Simulation summary

| Compound | System | Theory | Remark | Result |
|---|---|---|---|---|
| decomposition of adsorbed cyclo[CH$_{2}$CH$_{2}$CH$_{2}$CH$_{2}$CH$_{2}$CH] to adsorbed cyclo[CH$_{2}$CH$_{2}$CH$_{2}$CH$_{2}$CHCH] and adsorbed H on Si-terminated tetragonal WSi$_{2}$(112) | - | rev-vdW-DF2 | this method missed its lab check | activation barrier from the adsorbed reactant 1.71 eV |
| reaction cyclo[C(CH2CH3)CH2CHCHCHCH]* → PhEt* + H* on Ru(10-15) | PhEt: ethylbenzene | r2SCAN+rVV10//rev-vdW-DF2 | the same calculation in rev-vdW-DF2 missed its lab check | activation barrier from the adsorbed reactant 0.52 eV |
| RhCl3* → RhCl2* + Cl* on Rh(111) | - | rev-vdW-DF2 | this method missed its lab check; it probably has a faster way to split; the saddle is mainly another motion than the bond's breaking | activation barrier from the adsorbed reactant 0.36 eV; energy of the transition state relative to the gas-phase reactant -4.56 eV |
| fragmentation of surface-bound SiH$_{2}$CH$_{3}$ into surface-bound CH$_{3}$ and SiH$_{2}$ on the silicon-terminated (10$\bar{1}$1) face of MoSi$_{2}$ in its hexagonal form | - | r2SCAN+rVV10//rev-vdW-DF2 | the same calculation in rev-vdW-DF2 missed its lab check; the barrier may be far too high, as the path may not begin at the reactant's lowest pose | activation barrier from the adsorbed reactant 0.89 eV |